Simulation summary

HSE06 on r2SCAN geometries gives an O atom (bonded to 1 In, 1 Ga and 2 Zn at 1.87 to 2.18 Å) in InGaZnO$_4$ quenched into the amorphous state at 3 K ps⁻¹ (defect-free, quenched sample 1) (remark: such values missed their lab check; a learned potential made the glass) an oxygen-17 quadrupolar coupling C_Q of -2.53 MHz.